First-principles data

Task: estimate the HSE06 hybrid DFT result for rhombohedral ScRh4In3 (space group R-3m, no. 166) (+4.5% [1-100]/[0001] shear strain).
Answer: calculated band gap 0.0 eV